crystal & symmetry & case & theory & remark & electron effective mass [mₑ] \\
\hline
CdPb2S3 & Immm & - & LDA & doubtful & 0.19 \\
PbCdRb2 & Cmcm & - & EV93 & - & 0.22 \\
VAg3Se4 & P-43m & - & r2SCAN & doubtful & 3.76 \\
NbTaCs6Po8 & P-43m & - & r2SCAN & - & 0.90 \\
Zn2HgCd2S5 & Cm & - & PBEsol & - & 0.11 \\
NbCs2SeCl5 & I4mm & - & r2SCAN & - & 2.39 \\
VPO5 & P4/nmm & 2D form, 2-layer & rVV10 & - & 2.12 \\
Mg3HgTe3Se & R3m & - & r2SCAN & - & 0.16 \\
Mn2MgO8 & P-3m1 & - & LDA+U & - & 3.02 \\
CdMg2CaTeSe3 & Immm & - & PBEsol & - & 0.30 \\
TiSiO4 & P-421m & - & HSE06 & - & 1.94 \\
InHg2AgS4 & I-42m & - & r2SCAN & doubtful: the gap is so narrow that the bands may be inverted & 0.05 \\
Pb3S2I2 & C2/m & - & r²SCAN+SOC & - & 0.28 \\
Mg2Nb2O7 & C2/m & - & optPBE-vdW & - & 2.04 \\
MgZn4CdHg4Se4Te6 & P1 & - & r2SCAN & - & 0.06 \\
ZrSSe & Pmn21 & - & LDA & - & 0.61 \\
NbTaLu2O8 & P2 & - & PBEsol & - & 4.72 \\
RhInF6 & C2/m & 2D form, 1-layer & HSE12 & - & 1.08 \\
Hg2TeO4 & P2/c & - & rev-vdW-DF2 & - & 0.20 \\
Nb3TaSr4O14 & Amm2 & - & PBEsol & - & 0.64 \\
Hf3TiS4Se4 & Pm & sheet, 2 layers & r²SCAN+D3(BJ) & doubtful & 0.53 \\
AsP5 & Cm & 2D form, 2-layer & r²SCAN+D3(BJ) & - & 0.19 \\
Hf2SiGeO8 & I-4m2 & - & LDA & - & 0.60 \\
ZnBeTe2 & Pmc21 & - & mBEEF & - & 0.33 \\